Relaxed structures from a DFT study of these cases:
- a layer of atomic O on the Al/Co-terminated CoAl(110) surface; 4.4 O atoms/nm²
- subsurface interstitial O under the Al/Co-terminated CoAl(110) surface
- inward diffusion of O at the Al/Co-terminated CoAl(110) surface
- outward diffusion of O at the Al/Co-terminated CoAl(110) surface
- the transition state for diffusion of O into the Al/Co-terminated CoAl(110) surface

They can include metastable forms, forms that only their symmetry keeps from distorting, and reference structures, such as a clean host or a free molecule. Many lattices were held, and may come from another functional. Learned potentials proposed many of the starting structures, and made any amorphous part.

A slab (36 Al, 36 Co and 3 O atoms), relaxed in rev-vdW-DF2 with the first 24 atoms held:
75
Lattice="8.509 0 0 -2.8363 8.0223 0 0 0 23.5" pbc="T T F"
Al 0 0 5.5
Co 6.145 0.669 5.5
Al 3.782 1.337 5.5
Co 1.418 2.006 5.5
Al -0.945 2.674 5.5
Co 5.2 3.343 5.5
Al 2.836 4.011 5.5
Co 0.473 4.68 5.5
Al -1.891 5.348 5.5
Co 4.255 6.017 5.5
Al 1.891 6.685 5.5
Co -0.473 7.354 5.5
Co 4.255 0 7.506
Al 1.891 0.669 7.506
Co -0.473 1.337 7.506
Al 5.673 2.006 7.506
Co 3.309 2.674 7.506
Al 0.945 3.343 7.506
Co -1.418 4.011 7.506
Al 4.727 4.68 7.506
Co 2.364 5.348 7.506
Al 0 6.017 7.506
Co -2.364 6.685 7.506
Al 3.782 7.354 7.506
Co 6.143 0.668 9.518
Al 3.783 1.339 9.503
Co 1.418 2.01 9.507
Al 7.559 2.675 9.499
Co 5.2 3.344 9.52
Al 2.838 4.014 9.508
Co 0.474 4.678 9.514
Al 6.617 5.347 9.503
Co 4.254 6.016 9.522
Al 1.895 6.682 9.505
Co -0.471 7.352 9.506
Al 5.67 8.021 9.498
Al 1.884 0.67 11.504
Co 8.025 1.341 11.486
Al 5.669 2.006 11.542
Co 3.308 2.68 11.504
Al 0.943 3.343 11.525
Co 7.09 4.009 11.511
Al 4.728 4.678 11.54
Co 2.367 5.345 11.532
Al 0.016 6.018 11.514
Co 6.145 6.682 11.498
Al 3.777 7.356 11.539
Co 1.415 8.017 11.501
Al -1.806 5.364 13.45
Al 8.49 0.032 13.47
Al 3.772 1.325 13.479
Co 1.399 1.988 13.479
Al 7.565 2.653 13.517
Co 0.467 4.668 13.543
Al 1.876 6.686 13.538
Co -0.494 7.36 13.497
Co 6.129 0.668 13.55
Co 5.185 3.309 13.574
Al 2.805 3.986 13.559
Co 4.221 6.031 13.563
O 5.492 5.031 14.856
Co 4.187 0.031 15.416
Co 8.016 1.291 15.434
Co 3.218 2.526 15.394
Co -2.405 6.817 15.39
Co -1.321 3.937 15.493
Co 2.291 5.339 15.473
Al 0.964 3.304 15.635
Al -0.002 6.044 15.606
Al 1.852 0.635 15.712
Al 3.682 7.419 15.817
Al 5.597 1.934 15.859
Al 4.46 4.343 16.273
O 3.724 5.882 16.769
O 5.892 3.426 16.87

A slab (36 Al, 36 Co and 3 O atoms), relaxed in rev-vdW-DF2 with the first 24 atoms held:
75
Lattice="8.509 0 0 -2.8363 8.0223 0 0 0 23.5" pbc="T T F"
Al 0 0 5.5
Co 6.145 0.669 5.5
Al 3.782 1.337 5.5
Co 1.418 2.006 5.5
Al -0.945 2.674 5.5
Co 5.2 3.343 5.5
Al 2.836 4.011 5.5
Co 0.473 4.68 5.5
Al -1.891 5.348 5.5
Co 4.255 6.017 5.5
Al 1.891 6.685 5.5
Co -0.473 7.354 5.5
Co 4.255 0 7.506
Al 1.891 0.669 7.506
Co -0.473 1.337 7.506
Al 5.673 2.006 7.506
Co 3.309 2.674 7.506
Al 0.945 3.343 7.506
Co -1.418 4.011 7.506
Al 4.727 4.68 7.506
Co 2.364 5.348 7.506
Al 0 6.017 7.506
Co -2.364 6.685 7.506
Al 3.782 7.354 7.506
Al 8.504 0 9.496
Co 6.142 0.667 9.522
Al 3.784 1.337 9.509
Co 1.419 2.011 9.502
Al 7.558 2.674 9.493
Co 5.197 3.343 9.521
Al 2.838 4.016 9.509
Co 0.475 4.682 9.511
Al 6.616 5.345 9.498
Co 4.253 6.016 9.523
Al 1.896 6.684 9.511
Co -0.471 7.35 9.504
Al 1.892 0.673 11.496
Co 8.026 1.348 11.475
Co 3.299 2.685 11.507
Al 0.942 3.349 11.518
Co 7.092 4 11.485
Co 2.372 5.348 11.541
Al 0.01 6.015 11.523
Co 6.145 6.684 11.477
Co 1.418 8.013 11.512
Al 5.665 1.999 11.556
Al 4.726 4.677 11.554
Al 3.773 7.356 11.56
Al -0.002 0.042 13.428
Al -1.848 5.32 13.449
Al 3.78 1.35 13.488
Co 1.388 2.004 13.468
Al 7.535 2.663 13.523
Co 5.196 3.336 13.547
Co 0.462 4.657 13.52
Co -0.465 7.383 13.479
Co 6.135 0.658 13.582
Al 2.834 4.021 13.584
Co 4.295 6.007 13.584
Al 1.896 6.675 13.584
Co -2.262 6.767 15.259
Co 4.184 0.073 15.437
Co 7.887 1.206 15.41
Co 3.153 2.574 15.413
Co 7.065 4.042 15.445
Al 1.816 0.667 15.641
Al 0.81 3.23 15.586
Co 2.055 5.245 15.55
O 4.653 6.01 15.571
Al -0.082 6.062 15.584
Al 5.545 2.055 15.809
Al 3.434 7.212 16.234
Al 4.202 4.486 16.482
O 5.751 3.62 16.779
O 3.03 5.68 17.235

A slab (36 Al, 36 Co and 3 O atoms), relaxed in rev-vdW-DF2 with the first 24 atoms held:
75
Lattice="8.509 0 0 -2.8363 8.0223 0 0 0 23.5" pbc="T T F"
Al 0 0 5.5
Co 6.145 0.669 5.5
Al 3.782 1.337 5.5
Co 1.418 2.006 5.5
Al -0.945 2.674 5.5
Co 5.2 3.343 5.5
Al 2.836 4.011 5.5
Co 0.473 4.68 5.5
Al -1.891 5.348 5.5
Co 4.255 6.017 5.5
Al 1.891 6.685 5.5
Co -0.473 7.354 5.5
Co 4.255 0 7.506
Al 1.891 0.669 7.506
Co -0.473 1.337 7.506
Al 5.673 2.006 7.506
Co 3.309 2.674 7.506
Al 0.945 3.343 7.506
Co -1.418 4.011 7.506
Al 4.727 4.68 7.506
Co 2.364 5.348 7.506
Al 0 6.017 7.506
Co -2.364 6.685 7.506
Al 3.782 7.354 7.506
Al 0.002 0 9.508
Co 6.151 0.664 9.519
Al 3.782 1.333 9.51
Co 1.412 2.002 9.491
Al -0.943 2.678 9.517
Co 5.199 3.351 9.528
Al 2.835 4.01 9.497
Co 0.477 4.684 9.496
Al -1.888 5.349 9.505
Co 4.258 6.012 9.518
Al 1.893 6.69 9.503
Co -0.473 7.352 9.502
Al 1.916 0.672 11.518
Co -0.456 1.319 11.522
Al 5.679 2.011 11.49
Co 3.278 2.685 11.481
Al 0.921 3.335 11.511
Co -1.411 4.056 11.517
Co 2.353 5.34 11.489
Al 0.014 6.026 11.527
Co -2.337 6.687 11.507
Al 3.801 7.327 11.53
Co 1.432 8.009 11.523
Al 4.731 4.683 11.566
O 5.657 2.089 13.37
Co 1.422 2.002 13.496
Al 2.771 4.016 13.483
Co 0.445 4.651 13.514
Al 1.886 6.629 13.542
Co -0.412 7.396 13.532
Al -2.75 8.004 13.538
Co 6.291 0.35 13.649
Al 3.852 1.395 13.555
Al 7.511 2.671 13.564
Al -1.81 5.436 13.589
Co 4.28 6.019 13.575
Co 5.076 3.799 13.922
Co -0.459 1.325 15.433
Co 2.366 5.257 15.442
Co 4.333 0.031 15.479
Co 3.277 2.737 15.451
Co -1.308 4.016 15.528
Co -2.214 6.795 15.518
Al 1.981 0.721 15.629
Al 0.956 3.317 15.636
Al 0.088 6.04 15.637
Al 3.758 7.299 15.838
Al 5.666 2.011 16.043
Al 4.713 4.683 16.229
O 4.949 6.362 16.826
O 5.938 3.564 16.94

A slab (36 Al, 36 Co and 3 O atoms), relaxed in rev-vdW-DF2 with the first 24 atoms held:
75
Lattice="8.509 0 0 -2.8363 8.0223 0 0 0 23.5" pbc="T T F"
Al 0 0 5.5
Co 6.145 0.669 5.5
Al 3.782 1.337 5.5
Co 1.418 2.006 5.5
Al -0.945 2.674 5.5
Co 5.2 3.343 5.5
Al 2.836 4.011 5.5
Co 0.473 4.68 5.5
Al -1.891 5.348 5.5
Co 4.255 6.017 5.5
Al 1.891 6.685 5.5
Co -0.473 7.354 5.5
Co 4.255 0 7.506
Al 1.891 0.669 7.506
Co -0.473 1.337 7.506
Al 5.673 2.006 7.506
Co 3.309 2.674 7.506
Al 0.945 3.343 7.506
Co -1.418 4.011 7.506
Al 4.727 4.68 7.506
Co 2.364 5.348 7.506
Al 0 6.017 7.506
Co -2.364 6.685 7.506
Al 3.782 7.354 7.506
Co 6.145 0.667 9.522
Al 3.786 1.336 9.508
Co 1.422 2.003 9.507
Al 7.561 2.674 9.501
Co 5.199 3.343 9.519
Al 2.839 4.011 9.502
Co 0.47 4.683 9.506
Al 6.615 5.347 9.498
Co 4.252 6.015 9.521
Al 1.891 6.689 9.507
Co -0.471 7.353 9.512
Al 5.671 8.019 9.499
Co 4.259 0.001 11.528
Al 1.895 0.662 11.517
Co 8.034 1.33 11.491
Al 5.672 2.007 11.541
Co 3.313 2.671 11.509
Al 0.956 3.35 11.496
Co 7.082 4.019 11.497
Al 4.724 4.682 11.547
Co 2.354 5.352 11.503
Al -0.004 6.02 11.527
Co 6.146 6.676 11.499
Al 3.783 7.345 11.546
Al -0.86 2.712 13.41
Co 1.399 1.995 13.478
Al 2.821 4.02 13.487
Co 0.44 4.676 13.509
Al 6.61 5.369 13.543
Al 1.884 6.677 13.537
Co -0.479 7.354 13.523
Al -2.821 7.992 13.487
Co 6.139 0.619 13.564
Al 3.752 1.332 13.552
Co 5.159 3.371 13.566
Co 4.252 6.007 13.567
O 6.484 2.264 14.79
Co 8.038 1.226 15.393
Co 3.169 2.732 15.406
Co 2.282 5.257 15.408
Co -1.385 4.069 15.48
Co -2.318 6.758 15.477
Co 1.379 8.007 15.472
Al 1.901 0.701 15.635
Al 0.894 3.32 15.633
Al 0.004 6.022 15.647
Al 3.635 7.296 15.82
Al 4.601 4.662 16.112
Al 5.313 1.965 16.21
O 4.832 6.327 16.769
O 5.817 3.573 16.874
